{"compound": "freestanding anatase-phase (I41/amd) TiO2 nanosheet with (101) faces and 6 cation layers", "system": "2×1 cell, bare, doped with 1 Zn for Ti and 1 O vacancy per 39 Å² cell, dopants in the second cation layer", "method": "LDA on r²SCAN+rVV10 geometries", "remark": "not checked against measurements", "solution energy (taking up wurtzite ZnO and giving off rutile TiO2) [eV per Zn]": 1.748, "ΔE_vac(doped) − ΔE_vac(undoped) with ΔE_vac taken as dopant-side face minus far face [eV]": -0.28}